Simulation summary

* TaV4 (C2/m): GGA-PBEsol density of states within about 0.2 eV of the Fermi energy 1.631 states/eV per atom
* moncheite (PtTe2), (10-10) slab, 7.0 Å thick layer: PET-OMat-S (machine-learned potential) surface energy σ 0.4 J m⁻²
* FeNiB2 (P21/m): GGA-PBEsol formation energy per atom -0.4 eV atom⁻¹
* Bi2InSbTe6 (Cm): r2SCAN+D3(BJ) hole effective mass m_h* harmonically averaged over directions 0.355 m0
* NaCl-type BaO (001) surface, 8.4 Å thick layer: PW91 IP 3.0 eV; vs measured: BaO (Fm-3m): ionisation energy = 5 eV (photoemission threshold)
* NaCl-type LiI (001) surface, 14.8 Å thick layer: DFT-LDA electron affinity 2.0 eV; vs measured: LiI (Fm-3m): electron affinity = 1.4 eV
* α-TiNBr, free-standing 2D crystal, number of layers: 1: PBE+D3(BJ) cleaving energy 0.3 J m⁻²
* ordered Cd0.5Zn0.5S0.5Se0.5 (Pmm2), Al-on-Cd substitution (AlCd), on 1 of 8 sublattice sites: GGA-PBE energy of substitution 0.2 eV
* Hf2Au (110) surface (I4/mmm), 9.1 Å thick layer: PET-MAD-S 1.6 (machine-learned potential) surface energy σ 2.1 J m⁻²
* BiSbSTe2 (R3m), free-standing 2D crystal, N = 3 layers: PBE+D3(BJ) (remark: doubtful) electron affinity 4.0 eV
* zinc-blende Si0.5Ge0.5 (110) surface, 9.8 Å film with H-terminated surfaces: PW91 IP 4.6 eV
* MgCd3Zn2S6 (P3m1), In-on-Zn substitution (InZn) (site 2 of 2), on 1 of 6 sublattice sites: GGA-PBEsol (remark: doubtful: the moment doesn't fit the electron count, so bands are partly filled on this k-mesh) net magnetic moment of the simulation cell (spin only) 0.775 μB, maximum site-projected spin moment 0.136 μB